Computed values

* TiF2⁺ + Cl + 2e⁻ channel in electron ionization of gaseous TiF2Cl: PBE0-D3(BJ)//ωB97X-D3(BJ) (remark: not checked against measurements) 0 K thermochemical threshold energy 12.65 eV
* the gas-phase ion-pair formation e⁻ + IrHF → IrH⁺ + F⁻ + e⁻: CCSD(T)//ωB97X-D3(BJ) (remark: not checked against measurements; a ground state's spin is unsure) 0 K thermochemical threshold energy 9.30 eV
* gas-phase dissociative electron attachment e⁻ + Ti(CF3)(OMe)3 → Ti(CF3)(OMe)2⁻ (rearranged) + OCH3: PBE0-D3(BJ)//ωB97X-D3(BJ) (remark: not checked against measurements) 0 K thermochemical threshold energy 1.52 eV
* the gas-phase ion-pair formation e⁻ + AsHF2 → AsF2⁺ + H⁻ + e⁻: ωB97M-V//ωB97X-D3(BJ) (remark: not checked against measurements) 0 K thermochemical threshold energy 11.07 eV
* CFCl2⁺ + Cl + 2e⁻ channel in electron ionization of gaseous CFCl3: B2GP-PLYP-D3(BJ)//ωB97X-D3(BJ) (remark: this method's mean absolute error is over its lab check's limit) 0 K thermochemical threshold energy 11.26 eV
* gas-phase dissociative ionization e⁻ + Ni(MeCp)H → NiH + MeCp⁺ + 2 e⁻: PBE0-D3(BJ)//ωB97X-D3(BJ) (remark: not checked against measurements; a ground state's spin is unsure) 0 K thermochemical threshold energy 10.65 eV
* gas-phase dissociative electron attachment e⁻ + AlCl2(NEt2) → AlCl2⁻ + NEt2: B2GP-PLYP-D3(BJ)//ωB97X-D3(BJ) (remark: not checked against measurements) 0 K thermochemical threshold energy 1.74 eV
* CH2F⁺ + I + 2e⁻ channel in electron ionization of gaseous CH2FI: B2GP-PLYP-D3(BJ)//ωB97X-D3(BJ) (remark: this method's mean absolute error is over its lab check's limit) 0 K thermochemical threshold energy 11.19 eV
* the gas-phase dissociative electron attachment e⁻ + MoCpMe → MoMe + Cp⁻: CCSD(T)//ωB97X-D3(BJ) (remark: not checked against measurements; some of this molecule's thresholds have a large triples correction) 0 K thermochemical threshold energy 1.66 eV
* electron-attachment-induced cleavage of vapor-phase SnHCl3 into neutral SnCl3 and the atomic hydrogen anion: ωB97M-V//ωB97X-D3(BJ) (remark: not checked against measurements) 0 K thermochemical threshold energy 2.18 eV
* the gas-phase dissociative ionization e⁻ + SiFI2 → SiI2⁺ + F + 2 e⁻: B2GP-PLYP-D3(BJ)//ωB97X-D3(BJ) (remark: not checked against measurements) 0 K thermochemical threshold energy 13.28 eV
* gas-phase dissociative ionization e⁻ + GaH2(NEt2) → GaH2⁺ + NEt2 + 2 e⁻: B2GP-PLYP-D3(BJ)//ωB97X-D3(BJ) (remark: not checked against measurements) 0 K thermochemical threshold energy 10.44 eV